First-principles data

Ca2NiS (Cmcm) by r²SCAN -> plasma frequency along a 2.32 eV, plasma frequency along b 0.35 eV, plasma frequency along c 2.82 eV
BaZnBr4 (Pnna), (111) surface by r²SCAN -> surface energy 0.20 J/m2
Pb12Bi2Se15 (Cmcm) by r2SCAN+rVV10 -> volume 28.9 Å³/atom
Si7C9 (P3m1) by r2SCAN+rVV10 -> density 3.25 g/cm³, energy above competing phases 203 meV/atom, cohesive energy 6.52 eV/atom
ErYSe2 (P4/mmm) by r²SCAN (remark: 4f moments left out) -> net magnetic moment 0.00 μB/atom
PtSiS(511) surface (P213) by r²SCAN (remark: may be polar) -> surface energy 1.58 J/m2
Li6Cd5SnSb4 (I-4) by r²SCAN -> shear modulus 26 GPa, Young's modulus 64 GPa
VMo2C2 (R-3m) by r²SCAN -> density 8.04 g/cm³, energy above competing phases 78 meV/atom, cohesive energy 6.48 eV/atom, states at Fermi level 0.51 per eV per atom
Mg2SeS (P-4m2), temperature: 300, mass of: Mg, mass: 45.0 by Boltzmann equation in PET-MAD, on a structure that the potential relaxed and DFT didn't, with Mg's mass set to 45 -> mean lattice thermal conductivity at 300 K by the Boltzmann equation in a learned potential, with one element's mass changed 17.38 W/(m K), lattice thermal conductivity in its best direction at 300 K by the Boltzmann equation in a learned potential, with one element's mass changed 18.46 W/(m K), lattice thermal conductivity in its worst direction at 300 K by the Boltzmann equation in a learned potential, with one element's mass changed 15.21 W/(m K), ratio of the best direction's lattice thermal conductivity to the worst's at 300 K by the Boltzmann equation in a learned potential, with one element's mass changed 1.21, mean lattice thermal conductivity with one isotope of each element at 300 K by the Boltzmann equation in a learned potential, with one element's mass changed 18.55 W/(m K), mean width of the phonons, as a share of their frequency, at 300 K by the Boltzmann equation in a learned potential, with one element's mass changed 0.76 %
BaAgCrTeO6 (F-43m) by r²SCAN -> volume 12.3 Å³/atom
Nb9Bi (P4/nmm) by r²SCAN -> net magnetic moment 0.00 μB/atom
La3BiO3Se3 (R-3m) by HSE06 -> computed least direct gap 1.80 eV, computed band gap with spin-orbit coupling 0.95 eV